Crystal	Space group	Case	Theory	Remark	Result
LaPd3Ge	Imma, orthorhombic	-	HSE06	-	V/N 20 Å3/atom
Sc6PtTe2	P31m, trigonal	neutral Pt on the Te site, 27-atom supercell, elemental reference states	HSE06	doubtful: it includes the strain energy of another functional's geometry	formation enthalpy 0.5 eV